{"formula": "rhombohedral LiMgB2", "sg": "R3m, no. 160", "case": "spin-orbit: if heavy", "xc": "r²SCAN", "logarithmic moment ω_log of the Eliashberg spectral function at the r2SCAN level, after any spin-orbit correction [meV]": 49.2, "London magnetic penetration depth of the defect-free crystal (r2SCAN plus any SOC correction) [nm]": 43, "intrinsic coherence length ξ_0 (r²SCAN, SOC-corrected where applicable) [nm]": 64, "relative spread of the superconducting gap over the Fermi surface (r2SCAN, with any SOC correction) [%]": 278, "product λ⟨ω²⟩ of EPC constant and mean square phonon frequency in r2SCAN, with any SOC correction [meV²]": 2243}
{"formula": "rhombohedral ordered Zr0.5Ti0.5N", "sg": "R-3m, no. 166", "case": "spin-orbit: if heavy", "xc": "r²SCAN", "logarithmic moment ω_log of the Eliashberg spectral function at the r2SCAN level, after any spin-orbit correction [meV]": 29.8, "London penetration depth λ_L in the clean limit [nm]": 36, "intrinsic coherence length ξ_0 (r²SCAN, SOC-corrected where applicable) [nm]": 45, "relative spread of the superconducting gap over the Fermi surface (r2SCAN, with any SOC correction) [%]": 37, "product λ⟨ω²⟩ of EPC constant and mean square phonon frequency in r2SCAN, with any SOC correction [meV²]": 1174}
{"formula": "cubic In3S4", "sg": "Fd-3m, no. 227", "case": "spin-orbit: if heavy", "xc": "r²SCAN", "logarithmic moment ω_log of the Eliashberg spectral function at the r2SCAN level, after any spin-orbit correction [meV]": 9.9, "London magnetic penetration depth of the defect-free crystal (r2SCAN plus any SOC correction) [nm]": 87, "intrinsic coherence length ξ_0 (r²SCAN, SOC-corrected where applicable) [nm]": 22, "relative spread of the superconducting gap over the Fermi surface (r2SCAN, with any SOC correction) [%]": 40, "product λ⟨ω²⟩ of EPC constant and mean square phonon frequency in r2SCAN, with any SOC correction [meV²]": 366}
{"formula": "hexagonal BaCuGe", "sg": "P63/mmc, no. 194", "case": "spin-orbit: if heavy", "xc": "r²SCAN", "logarithmic moment ω_log of the Eliashberg spectral function at the r2SCAN level, after any spin-orbit correction [meV]": 11.2, "London magnetic penetration depth of the defect-free crystal (r2SCAN plus any SOC correction) [nm]": 54, "intrinsic coherence length ξ_0 (r²SCAN, SOC-corrected where applicable) [nm]": 1033, "product λ⟨ω²⟩ of EPC constant and mean square phonon frequency in r2SCAN, with any SOC correction [meV²]": 81, "defect-free depairing current density j_dp [MA/cm²]": 3}